Calculated properties

DFT-r2SCAN run on La2MnGe3 (space group Fmmm) finished: mean atomic volume = 23.5 Å³ per atom
DFT-r2SCAN run on Ca5MgCu (space group P4/mmm) finished: mean net atomic charge of Ca from Bader analysis = 1.09 e, mean net atomic charge of Mg from Bader analysis = -2.45 e, mean net atomic charge of Cu from Bader analysis = -2.99 e
r2SCAN+U run on CuMnO3 (space group P-1) finished: bulk elastic modulus = 177 GPa
DFT-r2SCAN run on Hf3PtAl3Si2 (space group P-62m) finished: L* (CIELAB colour) = 79, redness (a*) = -4, CIE 1976 b* coordinate = 8, chroma C* = 9
DFT-r2SCAN run on lithium niobite (LiNbO2) finished: average electron effective mass = 2.70 mₑ
DFT-r2SCAN run on Ti5Si2Bi2 (space group Cmce) finished: titanium 3d occupation number per atom = 3.0, barycentre of the filled part of the Ti 3d band referenced to the Fermi energy = -1.67 eV, silicon 3p occupation number per atom = 3.1, barycentre of the filled part of the Si 3p band referenced to the Fermi energy = -3.41 eV, bismuth 6s occupation number per atom = 1.7, barycentre of the filled part of the Bi 6s band referenced to the Fermi energy = -11.61 eV
DFT-r2SCAN run on Y3MgPd8 (space group R3m) finished: ΔH_f = -0.76 eV per atom
DFT-r2SCAN run on TiFePd2 (space group P4/mmm) finished: ω_p = 4.04 eV, r.m.s. Fermi speed = 4.24 ×10⁵ m/s, product of resistivity and mean free path = 14.6 ×10⁻¹⁶ Ω m², lowest Drude plasma frequency = 3.90 eV, highest plasma frequency ω_p in any direction = 4.31 eV, resistivity–mean free path product along the best axis = 14.2 ×10⁻¹⁶ Ω m²